First-principles data

With CCSD(T)//PBE0-D3(BJ), we obtain for the gas-phase reaction AlEt → Al + Et (remark: not checked against measurements) a bond dissociation enthalpy at 298 K of 269.1 kJ/mol.